With PBEsol ΔSCF on r²SCAN+rVV10 geometries, we obtain for an F atom (bonded to 3 In of the surface) of reacted WF6 (split into F5W (on In and O) and F (on In)) on bare (111) surface of cubic bixbyite In₂O₃ (coverage 0.56 per nm²) (remark: its lab check passed, but had no case like this; other products may be lower) a BE(F 1s) relative to E_vac of the surface prior to adsorption (single-line experimental calibration) of 689.58 eV.
Calculations on an F atom (bonded to C, and to Ti of the surface) of intact adsorbed octafluorocyclobutane on TiO₂(101) (anatase, clean surface) (coverage 0.86 per nm²) with PBEsol ΔSCF on r²SCAN+rVV10 geometries (remark: its lab check passed, but had no case like this) yield a BE(F 1s) relative to E_vac of the surface prior to adsorption (single-line experimental calibration) of 693.88 eV.
With r²SCAN ΔSCF on r²SCAN+rVV10 geometries, we obtain for an F atom (in F2HN, which has no bond to the surface; bonded to N; one of 2 alike) of reacted NF3 (split into F2HN (with H from the slab, with no bond to the surface) and F (on Ti)) on TiN(111), with a full layer of NH in the places of the next N (coverage 1.08 per nm²) (remark: its lab check passed, but had no case like this; an idealized termination; other products may be lower; a charge-transfer final state, so the main line may lie higher) a F 1s core-level binding energy (CLBE, Fermi-level reference, aligned to one measured peak) of 686.53 eV.
With r²SCAN ΔSCF on r²SCAN+rVV10 geometries, we obtain for a surface F atom (bonded to Al, and to Al of the adsorbate; 0.1 Å below the adsorbate-free surface's top heavy atom) beside intact adsorbed AlMe2Cl on F-covered AlN(0001) (3 F per 4 topmost Al) (coverage 1.00 per nm²) (remark: its lab check passed, but had no case like this; the slab has an unscreened polarization field; the slab's own field lowers the top's lines by roughly 0.55 eV against the substrate's; at best metastable, as a reacted form is lower; a bond of the surface opens) a BE(F 1s) relative to E_vac of the surface prior to adsorption (single-line experimental calibration) of 693.58 eV.
With r²SCAN ΔSCF on r²SCAN+rVV10 geometries, we obtain for an F atom (bonded to Mo, and to Hf of the surface; one of 3 alike) of intact adsorbed MoF6 on non-crystalline HfO₂ carrying 6.7 fluorine atoms per nm² of surface (coverage 0.84 per nm²) (remark: its lab check passed, but had no case like this; one small patch, and a learned potential made the glass; the surface is metastable, as it has a lower form; a bond of the surface opens) a BE(F 1s) relative to E_vac of the surface prior to adsorption (single-line experimental calibration) of 690.66 eV.